DFT results

When Mg3ZnSeS2Te (C2) is calculated with PET-OMat-S (machine-learned potential), the B_0 is 48 GPa.

When LaY2Co2B2N3 (I4/mmm) is calculated with PET-OMat-S (machine-learned potential), the B_0 is 165 GPa.

We ran PBEsol on HfAgSi2 (hafnium silver silicide) (P4/nmm) (same cell size and shape as HfCuSi2) and found that its B_0 is 199 GPa.

We ran HSE06 on the Sr-Ca-Hg compound Sr4CaHg (P4/mmm) and found that its B_0 is 15 GPa.

When the Mg-Ag-In compound Mg5AgIn (P4/mmm) is calculated with PBEsol, the B_0 is 47 GPa.

When ScMnSi (scandium manganese silicide) (P4/nmm) is calculated with SevenNet-l3i5 (machine-learned potential), the B_0 is 109 GPa.

When Cd3Zn3S2Se4 (P3m1) is calculated with Stillinger-Weber (force field), the B_0 is 64 GPa.

We ran PET-OMat-S (machine-learned potential) on Cd3PCl3 (Pm) (same cell size and shape as Cd3AsCl3) and found that its B_0 is 17 GPa.

When W4SO7 (R3) is calculated with PET-OMat-S (machine-learned potential), the B_0 is 205 GPa.

When MgNi2B2 (I4/mmm) is calculated with MACE-MPA-0 (machine-learned potential), the B_0 is 170 GPa.

When the Zr-Mo-Au compound Zr2MoAu (P4/mmm) is calculated with MACE-MPA-0 (machine-learned potential), the B_0 is 128 GPa.

When CuH (Fm-3m) is calculated with AM05, the B_0 is 158 GPa. In experiments on CuH (P63mc), the bulk modulus is 72.5 GPa (298 K, DAC XRD compression).

When PtCd3 (I4/mmm) is calculated with r2SCAN, the B_0 is 110 GPa.

We ran r2SCAN on NbW2 (Fd-3m) (on the lattice of ZrW2) and found that its B_0 is 200 GPa.

We ran PET-OMAD-S (machine-learned potential) on the Au-In-Sn-Bi compound Au3InSnBi (R3) and found that its B_0 is 84 GPa.

When Cd5HgS3Te3 (Cm) is calculated with Stillinger-Weber (force field), the B_0 is 50 GPa.